Calculated properties

- amorphous In-Ga-Zn oxide (In:Ga:Zn = 4:1:1), 12 Ga atoms, defect-free, quenched sample 2: r2SCAN (remark: not checked against measurements; a learned potential made the glass) mean initial-state Ga 1s binding-energy shift (of the 7 bonded to 4 O, relative to the mean of all) -0.02 eV, mean initial-state Ga 1s binding-energy shift (of the 5 bonded to 5 O, relative to the mean of all) 0.03 eV
- low-density amorphous structure of InGaZnO4 at 5.24 grams per cubic centimetre, 24 Ga atoms, defect-free quenched configuration #1: r2SCAN (remark: not checked against measurements; a learned potential made the glass) mean initial-state Ga 1s binding-energy shift (of the 20 bonded to 4 O, relative to the mean of all) -0.02 eV, mean initial-state Ga 1s binding-energy shift (of the 4 bonded to 5 O, relative to the mean of all) 0.12 eV
- amorphous In-Ga-Zn oxide (In:Ga:Zn = 4:2:3), 16 Ga atoms, defect-free, quenched sample 5: r2SCAN (remark: not checked against measurements; a learned potential made the glass) mean initial-state Ga 1s binding-energy shift (of the 13 bonded to 4 O, relative to the mean of all) -0.02 eV, mean initial-state Ga 1s binding-energy shift (of the 3 bonded to 5 O, relative to the mean of all) 0.08 eV
- amorphous In-Ga-Zn oxide (In:Ga:Zn = 1:1:2), 18 Ga atoms, defect-free, quenched sample 4: r2SCAN (remark: not checked against measurements; a learned potential made the glass) mean initial-state Ga 1s binding-energy shift (of the 15 bonded to 4 O, relative to the mean of all) -0.01 eV, mean initial-state Ga 1s binding-energy shift (of the 3 bonded to 5 O, relative to the mean of all) 0.05 eV